Calculations on MoNbS<sub>4</sub> (Pmma, #51) with HISS yield a density of states within about 0.4 eV of the Fermi level of 0.286 states/eV per atom. With DFT-HSE06, we obtain for MnSnSe<sub>4</sub> (P2/m, #10) (spiral order, spins rotating in 90° steps) a density of states within about 0.4 eV of the Fermi level of 0.175 states/eV per atom and a largest spin moment on one atom of 3.694 μB. Calculations on AlSe<sub>2</sub> (Pa-3, #205) with HSE06+D3(BJ) yield a density of states within about 0.4 eV of the Fermi level of 0.514 states/eV per atom. Calculations on ordered ZrFe<sub>4</sub>Si<sub>0.5</sub>Ge<sub>1.5</sub> (Amm2, #38) (ferromagnetic order) with DFT (LDA) yield a density of states within about 0.4 eV of the Fermi level of 1.117 states/eV per atom, a spin polarisation near the Fermi level of -1.55 % and a largest spin moment on one atom of 1.468 μB. Calculations on SrFeN2 (Cmce) with DFT-r2SCAN yield a density of states within about 0.4 eV of the Fermi level of 0.611 states/eV per atom. Calculations on Mn<sub>2</sub>B (dimanganese boride) (Fddd, #70) (biaxial ε<sub>∥</sub> = -1.5%, (100) plane) with DFT-PBEsol yield a density of states within about 0.4 eV of the Fermi level of 0.938 states/eV per atom, an energy relative to the unstrained cell of 8.722 meV/atom and a mean in-plane stress, positive in tension of -11.20 GPa. Calculations on V<sub>6</sub>Ru<sub>7</sub> (R-3m, #166) (-1.5% strain applied along the [0001] axis) with DFT-r2SCAN yield a density of states within about 0.4 eV of the Fermi level of 1.094 states/eV per atom, an energy relative to the unstrained cell of 2.851 meV/atom and a uniaxial stress, positive in tension of -3.913 GPa. Calculations on BaLuP<sub>2</sub>O<sub>8</sub> (P-3m1, #164) (under biaxial strain of +2% in the (0001) plane, other dimensions fixed) with HSE03+SOC yield a density of states within about 0.4 eV of the Fermi level of 0.705 states/eV per atom, an energy relative to the unstrained cell of 6.659 meV/atom and a mean in-plane stress, positive in tension of 3.241 GPa. Calculations on NbMnAl (P6<sub>3</sub>/mmc, #194) (spin-paired calculation) with HISS yield a density of states within about 0.4 eV of the Fermi level of 0.590 states/eV per atom and an energy relative to the ferromagnetic start of 3077 meV per Mn atom. Calculations on Ir4SiGe (Pmn21) with DFT (LDA) yield a density of states within about 0.4 eV of the Fermi level of 0.539 states/eV per atom. Calculations on Ti<sub>2</sub>NbCo<sub>8</sub>Al (Fmmm, #69) with r2SCAN-L yield a density of states within about 0.4 eV of the Fermi level of 0.980 states/eV per atom. Calculations on AgAuGa<sub>2</sub>Te<sub>8</sub> (P-1, #2) with DFT (LDA) yield a density of states within about 0.4 eV of the Fermi level of 0.461 states/eV per atom. Calculations on ordered Hf<sub>0.75</sub>Zr<sub>0.25</sub>Sb<sub>0.5</sub>As<sub>0.5</sub> (P-3m1, #164) (biaxial ε<sub>∥</sub> = +1.5%, (10-10) plane) with r2SCAN-L (remark: doubtful: the average over energy may be far from the value at the Fermi level itself, and can even change the other way) yield a density of states within about 0.4 eV of the Fermi level of 0.303 states/eV per atom. With rev-vdW-DF2, we obtain for Mn<sub>2</sub>CP<sub>2</sub>O<sub>2</sub> (C2/m, #12) a density of states within about 0.4 eV of the Fermi level of 0.429 states/eV per atom and a largest spin moment on one atom of 3.246 μB. Calculations on TaW<sub>3</sub>Se<sub>8</sub> (Imm2, #44) (+1.5% strain applied along the [100] axis) with DFT (LDA) yield a density of states within about 0.4 eV of the Fermi level of 0.281 states/eV per atom. With DFT-HSE06, we obtain for Ta<sub>8</sub>Ru<sub>3</sub>Zn (P4/mmm, #123) (pressurized to 8 GPa) a density of states within about 0.4 eV of the Fermi level of 0.541 states/eV per atom.